formula, symmetry, functional, remark, highest zone-center phonon frequency [cm⁻¹]
trigonal In4Al2As3Bi3, "P3m1, No. 156", PET-OMat-S (machine-learned potential), without LO-TO splitting, 258
tetragonal Hg2GePbBi4, "I-4, No. 82", LDA, without LO-TO splitting, 178